First-principles data

BaSrRuO4 [I4mm]; PW91; calculated band gap: 0.00 eV
ZrN (10-10) [P6_3/mmc], 11.0 Å thick; PBEsol; density of states within about 0.2 eV of the Fermi level: 0.395 states/eV per atom
CoTe2 [P-3m1], free-standing 2D crystal, 4 monolayers; LDA; density of states within about 0.2 eV of the Fermi level: 0.571 states/eV per atom
Al2In2P3As [Cmm2]; PBE; elastic Debye temperature: 351.6 K